Calculated properties

- FeLi2KO3 (Cmcm): r²SCAN+U mass density 3.09 g/cm^3, energy above the convex hull of competing phases 66 meV/atom
- Zn4CsP3 (P4/mmm), temperature: 300: Boltzmann equation in PET-MAD, on a structure that the potential relaxed and DFT didn't wave-like tunneling fraction of κ_L at 300 K from the Boltzmann transport equation with a machine learning potential 9.65 %, 4-phonon scattering normalised by total scattering for heat-transporting modes at 300 K (phonon Boltzmann equation, MLFF) 8.9 %, phonon mean free path at 50% cumulative lattice thermal conductivity at 300 K (BTE, machine-learning potential) 9.3 nm, lattice thermal conductivity κ_a at 300 K (Boltzmann transport, ML potential) 2.01 W m-1 K-1, phononic thermal conductivity κ_ph parallel to the crystallographic b axis at 300 K from the BTE with a machine learning potential (MLP) 2.01 W m-1 K-1, κ_L along c at 300 K (MLIP-BTE) 0.80 W m-1 K-1
- HfY2O5 (Cmcm), chlorine at an interstitial site: the study of a defect (r²SCAN, against HSE06's band edges) energy of formation of the defect with the Fermi energy at the gap centre, in the growth limit that favours it 0.52 eV, midgap interstitial formation energy E_form relative to the elemental phase -0.68 eV
- Sn2Co3 (R-3m): r²SCAN G 61 GPa, modulus of elasticity 154 GPa